When a surface Rh atom (bonded to 9 Rh, and to 2 C of the adsorbate; 0.2 Å above the adsorbate-free surface's top heavy atom) beside intact adsorbed CpH on adsorbate-free Rh(111) (surface coverage 1.01 nm⁻²) is calculated with RPBE ΔSCF on r2SCAN+rVV10 geometries (remark: its lab check passed, but had no case like this), the Rh 3d5/2 binding energy (referenced to the Fermi level, calibrated to one measured line) is 307.17 eV and the XPS chemical shift of Rh 3d5/2 from the substrate component is -0.05 eV.